Simulation summary

formula; symmetry; theory; ΔH_f [eV atom⁻¹]
LaOBr; P4/nmm; HSE06; -3.17
Cs₂Ba₃GeCl₄; Cmmm; HSEsol; -1.74
CsNa5P2; Immm; LAK; -0.42
Mn₂WF₇; C2; r2SCAN+U; -2.69
CuPt-ordered In₀.₅Al₀.₅P; -; r2SCANh; -0.56
RbNa2ScF6; R3; r2SCAN; -3.52
Cr4FeGaSi2; I4/mcm; PBEsol; -0.24
Na₂LiScO₂(N₃)₂; Cm; r2SCANh; -1.10
Rb₂VCl₆; I4/mmm; r2SCAN+U+rVV10; -1.79
CsSrBrCl₂; Pnma; PBE; -2.23
PrFeCo₄; Cmmm; r2SCAN; 0.01
Mn₅Ge₃C; P6₃/mcm; r2SCAN; -0.08
Mn₃Cr₂O₈; C2/m; r2SCAN; -2.13
CaBeVN₃; P2₁; HSE06; -1.12
Li₂MnCrO₄; C2/c; PBE+U; -2.22
CeZnAsN; R-3m; r2SCAN; -1.14
U4Zn7Ge6; Im-3m; PBE; -0.11
ordered CsI₀.₅Br₂.₅; R-3m; r2SCAN+rVV10; -1.11
Ca₁₂Mg₇; Im-3; r2SCAN; 0.02
La2Pd9Al8; R-3m; PBE; -0.81
PbSbO2I; Cmcm; HSE06; -1.09
BaLaNbVO₆; Pc; r2SCAN; -3.18
CuF; F-43m; r2SCAN+rVV10; -0.92
ReFeP; Pnma; r2SCAN; -0.27